cubic Y2O3 (Ia-3), Ni on Y's site, charge 0, spin 1/2, on the Y site with 6 O at a mean 2.28 Å, about Ci symmetry, nucleus: Y with 6 O at 2.24 to 2.33 Å, 3.96 Å from the atom with the most spin, mean of 2 alike by HSE (remark: hardly checked against measurements for such a metal; the isotropic part lacks core polarization) => ⁸⁹Y principal hyperfine coupling constant (smallest in magnitude) 0.31 MHz, intermediate-magnitude principal component of A(⁸⁹Y) 0.42 MHz, yttrium-89 principal hyperfine coupling of greatest magnitude 1.31 MHz